First-principles data

Task: estimate the r2SCAN meta-GGA result for Bi$_{2}$S$_{3}$ (P31c) (-0.8% biaxial strain in the (0001) plane).
Answer: strain energy 0.755 meV atom⁻¹ and mean in-plane normal stress in the tension-positive convention -0.484 GPa

Q: What does MACE-MPA-0 (machine-learned potential) give for SnPbGe$_{6}$Se$_{6}$Te$_{2}$ (Pm)?
A: The heat of formation is -0.25 eV per atom.

Task: estimate the r2SCAN meta-GGA result for B$_{6}$P$_{3}$AsSb$_{2}$ (P3m1).
Answer: polycrystalline transverse sound velocity 5.183 km s⁻¹ and elastic-constant Debye temperature T$_{D}$ 701.1 K

Q: What does rev-vdW-DF2 give for WVS₂Te₂ (P6̄m2, No. 187) (opposite spins on successive (0001) layers)?
A: The lattice parameter along the a axis is 3.340 angstrom, the unit-cell parameter c is 12.83 angstrom, the crystal density is 7.423 g/cm^3 and the avg. NN distance r$_{NN}$ is 2.562 angstrom.

Q: What does HSE03 give for LaYFe$_{2}$CSi$_{2}$ (Cm) (-2.4% uniaxial strain along [010])?
A: The volume is 16.1 A^3/atom.

Q: What does GGA-PBEsol give for Mg$_{2}$Au$_{2}$Ga (Immm) (+3% biaxial strain in the (010) plane, other dimensions held)?
A: The average DOS within approximately ±0.2 eV of the Fermi level is 0.312 states/eV per atom, the strain energy is 17.07 meV atom⁻¹ and the mean in-plane normal stress in the tension-positive convention is 4.632 GPa.

Task: estimate the HSE06 hybrid DFT result for ScAgZrSe$_{4}$ (Imma).
Answer: calculated smallest direct gap 0.975 eV and directional harmonic mean hole mass ⟨1/m$_{h}$*⟩⁻¹ 0.325 m₀

Task: estimate the SCAN result for Sn$_{4}$N$_{2}$TeSe (P$\bar{6}$m2) (remark: doubtful: it includes the strain energy of another functional's geometry).
Answer: heat of formation 0.35 eV per atom

Task: estimate the DD-r²SCANH result for BaMgLa$_{2}$O$_{5}$ (Immm).
Answer: calculated electronic band gap 4.75 eV

Q: What does rVV10 give for C8H14O4 (P1) (+1% biaxial strain in the (010) plane, other dimensions held) (remark: doubtful)?
A: The directional harmonic mean hole mass ⟨1/m$_{h}$*⟩⁻¹ is 5.044 m₀.

Task: estimate the SG4 result for CuPtI$_{6}$ (C2/m) (remark: doubtful: it includes the strain energy of another functional's geometry).
Answer: heat of formation -0.24 eV per atom

Q: What does GGA-PBEsol give for Cd5CrNi2O8 (P4/mmm)?
A: The net magnetization is 0.38 μB/atom.

Task: estimate the GGA-PBEsol result for Nb$_{3}$Co$_{2}$RuSi$_{3}$ (P3m1).
Answer: calculated electronic band gap 0.00 eV

Q: What does PBEsol+SOC give for CuMoFe$_{2}$Pt$_{4}$ (P4/mmm)?
A: The calculated electronic band gap is 0.00 eV.

Task: estimate the WC result for Y$_{2}$BiTe (Imma).
Answer: average DOS within approximately ±0.4 eV of the Fermi level 0.419 states/eV per atom

Q: What does vdW-DF2 give for Rb$_{2}$SiH$_{6}$ (Fm$\bar{3}$m) (-1% biaxial strain in the (111) plane)?
A: The directional harmonic mean hole mass ⟨1/m$_{h}$*⟩⁻¹ is 1.500 m₀.